First-principles data

YPdSi2 (Pnma) by r2SCAN -> stiffness matrix element C44 78.6 GPa, stiffness matrix element C55 71.4 GPa, stiffness matrix element C66 79.1 GPa
Cs2 Se3 V1 (Cmcm) by r2SCAN+rVV10 -> density of states effective mass for electrons 1.7 m_e, conduction band effective density of states N_c at 300 K 5.5e+19 cm^-3, gap to the next-higher conduction band in the same spin channel 0.05 eV, energy separation to the opposite-spin conduction band minimum 0.58 eV, hole mass 14 m_e, hole density-of-states effective mass 14 m_e
La8 P3 S1 Te4 (R3̄m) by r2SCAN+rVV10 -> volume 30.2 Å3/atom
Ca(OH)₂-II by r2SCAN -> stiffness matrix element C46 -3.2 GPa